GaN (gallium mononitride), Cd–Mg complex (Cd(Ga)–Mg(Ga)), charge 0, spin 1, about Cs symmetry, nucleus: Ga with 4 N at 1.90 to 1.95 Å, 3.98 Å from the atom with the most spin, mean of 2 alike
functional: DD-PBE0 on HSE06 geometries
remark: the isotropic part lacks core polarization
isotropic hyperfine parameter a(⁶⁹Ga): -40.7 MHz
⁶⁹Ga anisotropic hyperfine parameter b (A∥ = a + 2b): 1.15 MHz